Formula & System & Method & Remark & E$_{TS}$ − E(separately adsorbed products) [eV] \\
\hline
reaction HCOOH* → CHOH* + O* on Ru(0001) precovered with 0.6 p-cymene per nm² & 1.59 nm² cell, cymene: p-cymene & rev-vdW-DF2 & this method missed its lab check on clean surfaces' barriers; an adsorbed state may be short-lived & 1.09 \\